Relaxed structures from a DFT study of these cases:
- a 2-atom Pt cluster on Ru(0001), with a full layer of H in fcc hollows
- a single Pt adatom on Ru(0001), with a full layer of H in fcc hollows
- a 3-atom Pt cluster on Ru(0001), with a full layer of H in fcc hollows

They can include metastable forms and reference structures, such as a clean host or a free molecule. Learned potentials proposed many of the starting structures, and made any amorphous part.

A slab (H16PtRu64), relaxed in r2SCAN+rVV10 with the first 32 atoms held:
81
Lattice="10.788 0 0 -5.394 9.3427 0 0 0 25.9" pbc="T T F"
Ru -0.002 1.559 2
Ru 2.695 1.559 2
Ru 5.392 1.559 2
Ru 8.089 1.559 2
Ru -1.35 3.894 2
Ru 1.347 3.894 2
Ru 4.044 3.894 2
Ru 6.741 3.894 2
Ru -2.699 6.23 2
Ru -0.002 6.23 2
Ru 2.695 6.23 2
Ru 5.392 6.23 2
Ru -4.047 8.566 2
Ru -1.35 8.566 2
Ru 1.347 8.566 2
Ru 4.044 8.566 2
Ru 1.347 0.78 4.126
Ru 4.044 0.78 4.126
Ru 6.741 0.78 4.126
Ru 9.438 0.78 4.126
Ru -0.002 3.116 4.126
Ru 2.695 3.116 4.126
Ru 5.392 3.116 4.126
Ru 8.089 3.116 4.126
Ru -1.35 5.452 4.126
Ru 1.347 5.452 4.126
Ru 4.044 5.452 4.126
Ru 6.741 5.452 4.126
Ru -2.699 7.787 4.126
Ru -0.002 7.787 4.126
Ru 2.695 7.787 4.126
Ru 5.392 7.787 4.126
Ru 0 1.559 6.237
Ru 2.702 1.554 6.233
Ru 5.39 1.554 6.206
Ru 8.094 1.553 6.236
Ru 1.353 3.893 6.248
Ru 4.038 3.904 6.225
Ru 6.74 3.907 6.232
Ru -2.697 6.235 6.235
Ru 0 6.231 6.222
Ru 2.696 6.237 6.228
Ru 5.395 6.237 6.229
Ru -4.042 8.57 6.23
Ru -1.348 8.566 6.23
Ru 1.348 8.562 6.238
Ru 4.047 8.565 6.232
Ru -1.361 3.89 6.262
Ru 1.345 0.792 8.342
Ru 6.75 0.805 8.316
Ru 9.452 0.79 8.347
Ru 2.688 3.125 8.315
Ru 5.408 3.135 8.268
Ru 8.072 3.109 8.341
Ru 4.045 5.447 8.339
Ru -1.347 5.461 8.346
Ru 1.349 5.467 8.34
Ru 6.756 5.474 8.345
Ru -2.697 7.787 8.343
Ru 0.002 7.761 8.341
Ru 2.702 7.795 8.342
Ru 5.395 7.792 8.347
Ru 4.072 0.85 8.432
Ru 0.006 3.121 8.354
H 5.393 4.687 9.344
H 0 0.003 9.376
H 2.735 0.024 9.355
H 8.104 0.015 9.352
H -1.336 2.327 9.376
H 1.354 2.33 9.385
H -2.696 4.697 9.37
H -0.003 4.673 9.375
H 2.718 4.674 9.374
H -4.048 7.017 9.385
H -1.348 7.033 9.392
H 1.352 7.039 9.39
H 4.046 7.006 9.37
H -0.061 9.255 9.363
H 4.093 1.555 10.023
Pt 5.827 1.928 10.46
H 7.131 2.53 11.118

A slab (H16PtRu64), relaxed in r2SCAN+rVV10 with the first 32 atoms held:
81
Lattice="10.788 0 0 -5.394 9.3427 0 0 0 25.9" pbc="T T F"
Ru -0.002 1.559 2
Ru 2.695 1.559 2
Ru 5.392 1.559 2
Ru 8.089 1.559 2
Ru -1.35 3.894 2
Ru 1.347 3.894 2
Ru 4.044 3.894 2
Ru 6.741 3.894 2
Ru -2.699 6.23 2
Ru -0.002 6.23 2
Ru 2.695 6.23 2
Ru 5.392 6.23 2
Ru -4.047 8.566 2
Ru -1.35 8.566 2
Ru 1.347 8.566 2
Ru 4.044 8.566 2
Ru 1.347 0.78 4.126
Ru 4.044 0.78 4.126
Ru 6.741 0.78 4.126
Ru 9.438 0.78 4.126
Ru -0.002 3.116 4.126
Ru 2.695 3.116 4.126
Ru 5.392 3.116 4.126
Ru 8.089 3.116 4.126
Ru -1.35 5.452 4.126
Ru 1.347 5.452 4.126
Ru 4.044 5.452 4.126
Ru 6.741 5.452 4.126
Ru -2.699 7.787 4.126
Ru -0.002 7.787 4.126
Ru 2.695 7.787 4.126
Ru 5.392 7.787 4.126
Ru -0.009 1.558 6.236
Ru 2.706 1.553 6.232
Ru 5.397 1.554 6.229
Ru 8.087 1.557 6.232
Ru -1.353 3.894 6.238
Ru 1.344 3.898 6.205
Ru 4.054 3.895 6.225
Ru 6.746 3.891 6.227
Ru -2.699 6.228 6.221
Ru -0.002 6.228 6.23
Ru 2.689 6.227 6.233
Ru 5.387 6.225 6.248
Ru -1.347 8.562 6.235
Ru 1.347 8.559 6.23
Ru 4.043 8.564 6.238
Ru -4.047 8.578 6.262
Ru 1.349 0.799 8.34
Ru 4.056 0.756 8.345
Ru 6.744 0.776 8.346
Ru 9.44 0.763 8.348
Ru 0.018 3.096 8.318
Ru 2.703 3.094 8.268
Ru 5.389 3.116 8.339
Ru 8.091 3.107 8.343
Ru 6.754 5.443 8.34
Ru -1.377 5.464 8.341
Ru 4.054 5.453 8.316
Ru -2.692 7.779 8.346
Ru -0.004 7.787 8.342
Ru 2.707 7.783 8.342
Ru 1.394 5.394 8.434
Ru 5.393 7.779 8.354
H 4.056 2.33 9.344
H 5.399 -0.001 9.385
H 8.09 0.001 9.376
H 6.738 2.337 9.372
H 9.443 2.32 9.352
H -2.674 4.654 9.391
H 5.383 4.654 9.373
H -0.052 4.771 9.359
H -4.048 7.01 9.375
H -1.329 6.993 9.393
H 1.346 6.963 9.356
H 4.033 7.005 9.386
H -2.679 9.331 9.37
H 5.375 9.337 9.378
H 1.971 5.037 10.033
Pt 1.455 3.339 10.461
H 1.332 1.908 11.118

A slab (H16PtRu64), relaxed in RPBE with the first 32 atoms held:
81
Lattice="10.788 0 0 -5.394 9.3427 0 0 0 25.9" pbc="T T F"
Ru -0.002 1.559 2
Ru 2.695 1.559 2
Ru 5.392 1.559 2
Ru 8.089 1.559 2
Ru -1.35 3.894 2
Ru 1.347 3.894 2
Ru 4.044 3.894 2
Ru 6.741 3.894 2
Ru -2.699 6.23 2
Ru -0.002 6.23 2
Ru 2.695 6.23 2
Ru 5.392 6.23 2
Ru -4.047 8.566 2
Ru -1.35 8.566 2
Ru 1.347 8.566 2
Ru 4.044 8.566 2
Ru 1.347 0.78 4.126
Ru 4.044 0.78 4.126
Ru 6.741 0.78 4.126
Ru 9.438 0.78 4.126
Ru -0.002 3.116 4.126
Ru 2.695 3.116 4.126
Ru 5.392 3.116 4.126
Ru 8.089 3.116 4.126
Ru -1.35 5.452 4.126
Ru 1.347 5.452 4.126
Ru 4.044 5.452 4.126
Ru 6.741 5.452 4.126
Ru -2.699 7.787 4.126
Ru -0.002 7.787 4.126
Ru 2.695 7.787 4.126
Ru 5.392 7.787 4.126
Ru -0.007 1.559 6.286
Ru 2.703 1.556 6.284
Ru 5.397 1.554 6.275
Ru 8.087 1.557 6.279
Ru -1.351 3.894 6.29
Ru 1.345 3.898 6.258
Ru 4.05 3.894 6.278
Ru 6.746 3.891 6.274
Ru -2.698 6.227 6.269
Ru -0.002 6.228 6.277
Ru 2.688 6.226 6.281
Ru 5.387 6.225 6.298
Ru -4.046 8.576 6.31
Ru -1.347 8.562 6.283
Ru 1.347 8.56 6.277
Ru 4.043 8.563 6.285
Ru 1.349 0.79 8.427
Ru 4.054 0.76 8.437
Ru 6.744 0.775 8.439
Ru 9.442 0.766 8.44
Ru 0.016 3.099 8.421
Ru 2.7 3.098 8.375
Ru 5.39 3.115 8.431
Ru 8.09 3.107 8.434
Ru 6.753 5.444 8.435
Ru -1.369 5.458 8.432
Ru 4.053 5.451 8.405
Ru -2.692 7.779 8.44
Ru -0.001 7.786 8.433
Ru 2.704 7.783 8.433
Ru 5.394 7.779 8.448
Ru 1.386 5.403 8.549
H 8.09 0.001 9.487
H 4.056 2.332 9.46
H 6.738 2.335 9.485
H 9.438 2.319 9.468
H -2.673 4.655 9.497
H 5.381 4.652 9.483
H -0.057 4.768 9.502
H -4.047 7.01 9.491
H -1.329 6.993 9.499
H 1.345 6.977 9.486
H 4.033 7.005 9.492
H -2.679 9.333 9.483
H 0.005 9.342 9.493
H 5.375 9.339 9.49
H 1.99 5.057 10.161
Pt 1.452 3.366 10.63
H 1.345 1.968 11.383

A slab (H16PtRu64), relaxed in PBEsol with the first 32 atoms held:
81
Lattice="10.788 0 0 -5.394 9.3427 0 0 0 25.9" pbc="T T F"
Ru -0.002 1.559 2
Ru 2.695 1.559 2
Ru 5.392 1.559 2
Ru 8.089 1.559 2
Ru -1.35 3.894 2
Ru 1.347 3.894 2
Ru 4.044 3.894 2
Ru 6.741 3.894 2
Ru -2.699 6.23 2
Ru -0.002 6.23 2
Ru 2.695 6.23 2
Ru 5.392 6.23 2
Ru -4.047 8.566 2
Ru -1.35 8.566 2
Ru 1.347 8.566 2
Ru 4.044 8.566 2
Ru 1.347 0.78 4.126
Ru 4.044 0.78 4.126
Ru 6.741 0.78 4.126
Ru 9.438 0.78 4.126
Ru -0.002 3.116 4.126
Ru 2.695 3.116 4.126
Ru 5.392 3.116 4.126
Ru 8.089 3.116 4.126
Ru -1.35 5.452 4.126
Ru 1.347 5.452 4.126
Ru 4.044 5.452 4.126
Ru 6.741 5.452 4.126
Ru -2.699 7.787 4.126
Ru -0.002 7.787 4.126
Ru 2.695 7.787 4.126
Ru 5.392 7.787 4.126
Ru -0.008 1.558 6.229
Ru 2.704 1.554 6.226
Ru 5.397 1.554 6.222
Ru 8.087 1.557 6.224
Ru -1.354 3.895 6.23
Ru 1.345 3.898 6.201
Ru 4.053 3.896 6.22
Ru 6.745 3.891 6.22
Ru -2.699 6.228 6.215
Ru -0.003 6.228 6.223
Ru 2.69 6.226 6.226
Ru 5.386 6.225 6.239
Ru -1.347 8.562 6.227
Ru 1.347 8.559 6.223
Ru 4.042 8.564 6.229
Ru -4.047 8.579 6.251
Ru 1.348 0.798 8.331
Ru 4.054 0.759 8.33
Ru 6.743 0.776 8.333
Ru 9.44 0.765 8.332
Ru 0.008 3.098 8.304
Ru 2.708 3.095 8.262
Ru 5.388 3.116 8.324
Ru 8.089 3.108 8.328
Ru 6.752 5.444 8.326
Ru -1.374 5.461 8.329
Ru 4.055 5.454 8.307
Ru -2.693 7.781 8.332
Ru -0.004 7.788 8.33
Ru 2.705 7.783 8.329
Ru 5.393 7.781 8.338
Ru 1.386 5.398 8.405
H 4.054 2.33 9.341
H 9.439 2.318 9.345
H 1.346 6.961 9.348
H 5.399 -0.001 9.371
H 8.089 0 9.362
H 6.737 2.336 9.358
H -2.678 4.656 9.374
H 5.385 4.654 9.36
H -0.044 4.762 9.368
H -4.048 7.01 9.361
H -1.332 6.996 9.377
H 4.035 7.008 9.371
H -2.679 9.334 9.361
H 5.374 9.34 9.367
H 1.998 5.04 10.002
Pt 1.442 3.356 10.43
H 1.337 1.93 11.12
